Calculated properties

Al₂Sc₄Lu₂N (space group I4/mmm) | HSE06 | volume 20.5 Å³/atom
MgCu2GeSe4 (space group I-42m) | HISS | calculated min. direct gap 1.740 eV | direction-averaged hole mass mh (harmonic mean) 0.375 m_0
TaNbNi (space group Fddd), (010) surface, 6.3 Å film | PBEsol | density of states N(E) averaged over approximately EF ± 0.2 eV 1.179 states/eV per atom
Hg₂CdSe₂Te(100) slab (space group Cmc2₁), 6.6 Å thick film | r2SCAN+D3(BJ)-ATM | electron affinity (EA) 4.01 eV
VTi₂CN₂ (space group I4mm), neutral N monovacancy (v_N) (next to 5 Ti and 1 V), 30-atom supercell, referenced to the pure elements | vdW-DF2 | E_form 2.30 eV
YScO3 (space group R-3) | HSE06 | volume 13.0 Å³/atom
trirutile-type Bi₂MgO₆, substitutional Pb on the Bi site (PbBi), 25% Pb substitution | MS0 | M_tot per cell 0.938 Bohr magnetons | maximum site-projected spin moment 0.102 Bohr magnetons
Mg3Y2Cu2 (space group Cmmm) | HISS+SOC (remark: doubtful: it relaxed to a cell whose proportions differ from the given one's by over 8%) | volume 22.6 Å³/atom
CdPo (cadmium polonide) (space group F-43m) | PBEsol | E_form -0.18 eV per atom
U2SbN2 (space group I4/mmm) | PBEsol | magnetic moment 0.60 μB/atom
AlZn₂Ba (space group R3m), neutral Zn monovacancy (VZn) (site 1 of 2), 32-atom supercell, referenced to the pure elements | r2SCAN | E_form 0.83 eV
WCrN₂ (space group Cm), substitutional Mo on the W site (MoW), site fraction 1/8 | PBEsol+DMFT | max. long-lived d moment (PM state) 2.391 Bohr magnetons | max. instantaneous d moment 2.817 Bohr magnetons
Ba4AsSe2 (space group Cmcm) | r2SCAN | E_form -1.76 eV per atom
Mg5Sc3 (space group I4/mmm) | MACE-MPA-0 (machine-learned potential) (remark: without LO-TO splitting) | highest optical phonon frequency at Γ 246 cm⁻¹
FeSc₂SiGe (space group C2/m) | PBEsol | density of states N(E) averaged over approximately EF ± 0.4 eV 0.674 states/eV per atom | G_Hill 75.64 GPa | E_VRH 188.6 GPa | Hill-averaged Poisson ratio 0.246 | longitudinal sound velocity vl (polycrystalline) 6.651 km s⁻¹ | polycrystalline shear wave velocity 3.858 km s⁻¹
InSc₂Mg (space group Pmmm) | PET-OMat-S (machine-learned potential) | volume 22.8 Å³/atom
Nb₂TiSi₆ (space group C222), substitutional As on the Si site (AsSi) (next to 4 Nb, 9 Si and 1 Ti), site fraction 1/24 | PBEsol | density of states N(E) averaged over approximately EF ± 0.4 eV 0.309 states/eV per atom
Zn₅Pt₆Mn (space group Cmmm) | PBEsol (remark: not the ground state) | longitudinal sound velocity vl (polycrystalline) 4.449 km s⁻¹ | polycrystalline shear wave velocity 2.227 km s⁻¹ | elastic-constant Debye temperature TD 308.6 K
NbSiSb (space group P4/nmm) | PBEsol+DMFT | max. long-lived d moment (PM state) 0.054 Bohr magnetons | max. instantaneous d moment 1.714 Bohr magnetons | quasiparticle mass enhancement 1.066
Mg3TaPd4 (space group P4/mmm), (110) surface, 8.3 Å film | PBEsol | E_surf 1.59 J m⁻²
Al₃Cu₃Ni(11-20) slab (space group R3m), 5.4 Å thick film | r2SCAN | E_surf 1.51 J m⁻²
In₇NP₆ (space group Cm), substitutional S on the P site (SP) (site 3 of 3), site fraction 1/12 | PBEsol | ΔE_sub -0.54 eV
YPd4Zn8 (space group C2/m), neutral Zn vacancy (12-fold site), 26-atom cell, from the pure elements | HSE06 (remark: doubtful: it includes the strain energy of another functional's geometry) | E_form 1.35 eV
Cu₃Ge (copper germanide) (space group Pm-3m), (311) facet, 4.4 Å thick film | HSE06 | density of states N(E) averaged over approximately EF ± 0.2 eV 0.194 states/eV per atom